{"formula": "MnP-type NiSi with C substituted on Si sites at the (110) twin boundary", "case": "one solute atom per 0.68 nm²", "xc": "GGA-PBEsol", "remark": "not checked against measurements; the solute relaxes over 1 Å off that site", "minimum segregation energy over all sites, relative to a substitutional site in bulk NiSi (negative if bound) [eV]": -0.40}